{"formula": "WMoS4", "case": "2D form", "xc": "HSE03", "electron affinity [eV]": 3.89}